DFT results

ferroelectric o-phase (Pca21) Hf0.5Zr0.5O2 (001) layer between two grounded O-terminated RuO2 (100) contacts, 8 cation planes thick, ordered alloy, rutile RuO2 strained to fit the film, abrupt single-domain model, polarization counted from cubic fluorite, with 1/2 O added and 1/2 H added for each outermost cation at its top interface, polarized away from the top interface by RPBE on r2SCAN+rVV10 geometries (remark: the same calculation in HSE06 missed its lab check; sensitive to spin; the film became distorted at an interface) -> EC − EF at the interface that the polarisation points away from 3.46 eV, electron Schottky barrier height with polarization pointing toward the interface 1.95 eV, hole SBH at the interface on the tail side of the polarization vector 0.70 eV, depth of the valence-band maximum below the electrode Fermi level (P toward the interface) 2.21 eV
short-circuited metal-insulator-metal stack (metal: Mo(110), insulator: wurtzite Al0.67Sc0.33N(0001)), 8 cation planes thick, ordered alloy with zigzag chains of the rarer cation, bcc Mo strained to fit the film, abrupt single-domain model, with Hf in place of all the outermost cations at its top interface, polarized toward the top interface by TASK on r2SCAN+rVV10 geometries (remark: the same calculation in HSE06 missed its lab check) -> EC − EF at the interface that the polarisation points away from 1.21 eV, electron Schottky barrier height with polarization pointing toward the interface 1.40 eV, hole SBH at the interface on the tail side of the polarization vector 2.66 eV, depth of the valence-band maximum below the electrode Fermi level (P toward the interface) 2.47 eV
tetragonal P4mm KNbO3(001) ferroelectric capacitor with Ag(001) electrodes under short-circuit boundary conditions, 17 cation planes thick, ending in NbO2, fcc Ag strained to fit the film, started as one domain, polarity named as it started by HSE06 band edges on the r2SCAN+rVV10 line-up (remark: this method missed its lab check; the film split into two opposed domains, so its polarization and field are only means; sensitive to the k-mesh; carriers spilled into the film in r2SCAN+rVV10, so barriers and fields reflect a pinned band edge, not the interface; rough, as the potential in the film isn't linear) -> EC − EF at the interface that the polarisation points away from -0.25 eV, electron Schottky barrier height with polarization pointing toward the interface -0.20 eV, hole SBH at the interface on the tail side of the polarization vector 3.12 eV, depth of the valence-band maximum below the electrode Fermi level (P toward the interface) 3.07 eV
a shorted capacitor of wurtzite Al0.75Sc0.25N (0001) between V(110) electrodes, 8 cation planes thick, ordered alloy with zigzag chains of the rarer cation, bcc V strained to fit the film, single domain by PBEsol with a finer k-mesh on r2SCAN+rVV10 geometries (remark: the same calculation in HSE06 missed its lab check; the electrode is strained by up to 5.3%; an interface reacted) -> EC − EF at the interface that the polarisation points away from 0.93 eV, electron Schottky barrier height with polarization pointing toward the interface 1.44 eV, hole SBH at the interface on the tail side of the polarization vector 2.70 eV, depth of the valence-band maximum below the electrode Fermi level (P toward the interface) 2.20 eV
a shorted capacitor of polar (Pca21) Hf0.5Zr0.5O2 (111) between Ir(111) electrodes, 6 cation planes thick, ordered alloy, fcc Ir strained to fit the film, abrupt single-domain model, polarization counted from cubic fluorite, with 1/2 O added and 1/2 H added for each outermost cation at its top interface, polarized away from the top interface by TASK on r2SCAN+rVV10 geometries (remark: the same calculation in HSE06 missed its lab check) -> EC − EF at the interface that the polarisation points away from 3.09 eV, electron Schottky barrier height with polarization pointing toward the interface 2.76 eV, hole SBH at the interface on the tail side of the polarization vector 2.24 eV, depth of the valence-band maximum below the electrode Fermi level (P toward the interface) 2.56 eV
a shorted capacitor of polar (Pca21) Hf0.5Zr0.5O2 (001) between N-ended TiN(111) electrodes, 8 cation planes thick, ordered alloy, rock-salt TiN strained to fit the film, abrupt single-domain model, polarization counted from cubic fluorite, with 1/2 O removed for each outermost cation at its top interface, polarized away from the top interface by TASK on r2SCAN+rVV10 geometries (remark: the same calculation in HSE06 missed its lab check) -> EC − EF at the interface that the polarisation points away from 2.85 eV, electron Schottky barrier height with polarization pointing toward the interface 4.83 eV, hole SBH at the interface on the tail side of the polarization vector 2.56 eV, depth of the valence-band maximum below the electrode Fermi level (P toward the interface) 0.58 eV
ferroelectric o-phase (Pca21) ZrO2 (001) layer between two grounded Ti-terminated TiN (111) contacts, 8 cation planes thick, rock-salt TiN strained to fit the film, abrupt single-domain model, polarization counted from cubic fluorite, with 1 O removed for each outermost cation at its top interface, polarized toward the top interface by r2SCAN+rVV10 (remark: the same calculation in HSE06 missed its lab check; a band edge is near the Fermi level in r2SCAN+rVV10, so carriers may spill into the film; electrons in the film probably pin an interface's barrier; the film became distorted at an interface) -> EC − EF at the interface that the polarisation points away from 0.86 eV, electron Schottky barrier height with polarization pointing toward the interface 0.14 eV, hole SBH at the interface on the tail side of the polarization vector 3.56 eV, depth of the valence-band maximum below the electrode Fermi level (P toward the interface) 4.28 eV
PbZr0.5Ti0.5O3(001) thin-film capacitor (polar tetragonal P4mm phase) with Ir-terminated IrAl(001) electrodes at zero bias (short circuit), 16 cation planes thick, ending in (Zr,Ti)O2 below and PbO above, ordered alloy, CsCl-type IrAl strained to fit the film, abrupt single-domain model, polarized toward the top interface by TASK on r2SCAN+rVV10 geometries (remark: the same calculation in HSE06 missed its lab check; the electrode is strained by up to 5.7%; sensitive to the k-mesh) -> EC − EF at the interface that the polarisation points away from 1.63 eV, electron Schottky barrier height with polarization pointing toward the interface 1.47 eV, hole SBH at the interface on the tail side of the polarization vector 1.78 eV, depth of the valence-band maximum below the electrode Fermi level (P toward the interface) 1.94 eV